Q: What does DFT (r2SCAN) give for TaNi2Al5 in #139?
A: The calculated VBM–CBM gap is 0.0 eV.

Task: estimate the r2SCAN+rVV10 result for the cubic lead selenide (110)/tetragonal tin dioxide (110) interface, lattice match 3.
Answer: separation work 0.800 J m-2, minimum distance across the interface d_min 2.27 Å and interface dipole Δ -1.17 eV

Q: What does r2SCAN+rVV10 give for the monoclinic arsenic telluride (001)/cubic zinc sulfide (100) interface?
A: The separation work is 0.402 J m-2, the minimum distance across the interface d_min is 2.64 Å and the interface dipole Δ is -0.708 eV.

Q: What does r2SCAN+rVV10 give for the orthorhombic dicobalt silicide (001)/body-centered tetragonal indium(101) interface?
A: The separation work is 2.37 J m-2, the minimum distance across the interface d_min is 2.50 Å and the contact potential difference is 0.821 eV.

Q: What does r2SCAN+rVV10 give for the hexagonal magnesium(10-10)/tetragonal Ta2Ni(101) interface, lattice match 3?
A: The separation work is 3.21 J m-2, the minimum distance across the interface d_min is 2.46 Å and the contact potential difference is -0.266 eV.

Q: What does r2SCAN+rVV10 with HSE06 band edges give for orthorhombic Rb2P3(001) covered by cubic SiGe(110)?
A: The Ev(SiGe) - Ev(Rb2P3) is 0.0107 eV and the Ec(SiGe) - Ec(Rb2P3) is -0.338 eV.

Q: What does r2SCAN+rVV10 give for R32 Ni3S2(10-11) on P4/nmm SrTiN2(001) (remark: this method failed a lab check: work of separation)?
A: The separation work is 1.58 J m-2.

Q: What does r2SCAN+rVV10 give for chromium(110) on a rock salt-structured tantalum carbide (001) substrate?
A: The ideal work of separation (W_sep) is 3.16 J m-2, the adhesion work (no more than twice the surface energy of the metal) is 3.16 J m-2, the Young contact angle θY is 89.5 deg and the separation between the metal and substrate slabs is 1.76 Å.

Task: estimate the r2SCAN+rVV10 with HSE06 band edges result for orthorhombic aluminum tantalate (010) covered by half-Heusler HoAuSn(110) (remark: 4f levels left out).
Answer: Ev(HoAuSn) - Ev(AlTaO4) 4.33 eV and Ec(HoAuSn) - Ec(AlTaO4) -0.614 eV

Q: What does r2SCAN+rVV10 give for R-3m KErTe2(11-20) on P42/mmc PtS(112)?
A: The separation work is 0.959 J m-2, the minimum distance across the interface d_min is 2.63 Å and the interface dipole Δ is -1.01 eV.

Task: estimate the r2SCAN+rVV10 result for Fm-3m Pd(111) on Pmc21 InGaN2(010) [wurtzite (10-10)], fit 3.
Answer: minimum distance across the interface d_min 2.10 Å and interface dipole Δ 0.528 eV

Q: What does r2SCAN+rVV10 give for the tetragonal Sr3Ti2O7(001)/cubic calcium fluoride (110) interface, lattice match 2?
A: The separation work is 0.649 J m-2, the minimum distance across the interface d_min is 2.43 Å and the interface dipole Δ is -0.561 eV.

Q: What does DFT (r2SCAN) give for Cu2Sb-type manganese aluminum germanide?
A: The density is 5.76 g cm⁻³, the energy relative to the most stable decomposition products is 20 meV/atom, the cohesive energy is 3.76 eV/atom and the density of states at the Fermi level is 0.31 per eV per atom.
Experiment gives it a density of 5.65 g/cm³ (tetragonal).

Q: What does DFT (r2SCAN) give for Y5Ge3 (10-12) in #193?
A: The workfunction is 3.4 eV.

Q: What does r2SCAN+rVV10 give for double-layer VOBr2?
A: The interfacial work of separation is 0.242 J m-2, the interfacial shear stiffness is 20.9 GPa/nm and the spacing between the closest atomic planes of the two layers is 2.81 Å.

Q: What does r2SCAN+rVV10 give for the orthorhombic platinum monogermanide (101)/trigonal SrZn2As2(0001) interface (remark: this method failed a lab check: work of separation)?
A: The separation work is 1.43 J m-2.

Q: What does r2SCAN+rVV10 with HSE06 band edges give for tetragonal copper zinc germanium selenide (001) covered by monoclinic Y2MoO6(100)?
A: The Ev(Y2MoO6) - Ev(Cu2ZnGeSe4) is -2.31 eV and the Ec(Y2MoO6) - Ec(Cu2ZnGeSe4) is 0.223 eV.

Task: estimate the DFT (r2SCAN) result for Ti2NbAl5 in #139.
Answer: density 4.23 g cm⁻³, energy relative to the most stable decomposition products 29 meV/atom, cohesive energy 4.65 eV/atom and density of states at the Fermi level 0.61 per eV per atom

Task: estimate the r2SCAN+rVV10 result for the cubic yttrium hexaboride (110)/cubic LaMg(110) interface, lattice match 3.
Answer: separation work 3.83 J m-2, minimum distance across the interface d_min 2.30 Å and contact potential difference 2.13 eV

Q: What does r2SCAN+rVV10 give for the trigonal silicon nitride (10-10)/cubic carbon(110) interface?
A: The minimum distance across the interface d_min is 1.43 Å.

Q: What does r2SCAN+rVV10 give for I4/mmm ZrAl3(001) on P4/mmm MnAl(001)?
A: The separation work is 4.38 J m-2, the minimum distance across the interface d_min is 2.61 Å and the contact potential difference is 0.379 eV.

Q: What does r2SCAN+rVV10 with HSE06 band edges give for tetragonal copper gallium diselenide (101) covered by orthorhombic barium iodide (001)?
A: The Ev(BaI2) - Ev(CuGaSe2) is -1.14 eV and the Ec(BaI2) - Ec(CuGaSe2) is 1.39 eV.

Q: What does r2SCAN+rVV10 with HSE06 band edges give for orthorhombic Cs2Se3(010) covered by tetragonal zinc tin arsenide (100)?
A: The Ev(ZnSnAs2) - Ev(Cs2Se3) is 0.761 eV and the Ec(ZnSnAs2) - Ec(Cs2Se3) is -0.234 eV.

Task: estimate the r2SCAN+rVV10 result for the copper(111)/1L α-In2Se3 (octahedral indium down) contact.
Answer: energy per unit area to separate the interface into unrelaxed slabs 1.23 J m-2, sheet-to-surface distance 2.21 Å, contact work function 5.08 eV and vacuum level shift on adding the 2D layer -1.10 eV

Q: What does r2SCAN+rVV10 give for the orthorhombic AlInN2(010) [wurtzite (10-10)]/tetragonal hafnium oxide (101) interface, lattice match 2?
A: The separation work is 1.64 J m-2, the minimum distance across the interface d_min is 2.08 Å and the interface dipole Δ is -0.363 eV.

Task: estimate the r2SCAN+rVV10 with HSE06 band edges result for rhombohedral KPrO2(10-14) contacted by face-centered cubic silver(111) (remark: this method failed a lab check: a barrier's change between two metals on one substrate; 4f levels left out).
Answer: n-type barrier height 2.56 eV and p-type barrier height 2.47 eV

Q: What does r2SCAN+rVV10 give for Pnma Sb2S3(100) on I-42d MgGeP2(001)?
A: The separation work is 0.593 J m-2, the minimum distance across the interface d_min is 2.10 Å and the interface dipole Δ is -0.146 eV.

Q: What does r2SCAN+rVV10 give for I41/amd Sn(100) on R-3 ZnSnF6(01-12) (remark: this method failed a lab check: work of separation)?
A: The separation work is 0.300 J m-2.

Q: What does r2SCAN+rVV10 give for Fmmm Cs2P3(001) on R-3c Al2O3(01-12)?
A: The separation work is 0.186 J m-2, the minimum distance across the interface d_min is 3.23 Å and the interface dipole Δ is -0.457 eV.

Q: What does r2SCAN+rVV10 give for the tetragonal NbPd3(001)/cubic calcium sulfide (100) interface (remark: this method failed a lab check: work of separation)?
A: The separation work is 2.13 J m-2.

Task: estimate the r2SCAN+rVV10 with HSE06 band edges result for cubic barium oxide (100) contacted by cubic cobalt aluminide (110) (remark: this method failed a lab check: a barrier's change between two metals on one substrate).
Answer: n-type barrier height 2.35 eV and p-type barrier height 0.873 eV

Task: estimate the r2SCAN+rVV10 result for palladium(111) on a gallium oxide (100) (β-gallia type) substrate.
Answer: separation between the metal and substrate slabs 2.34 Å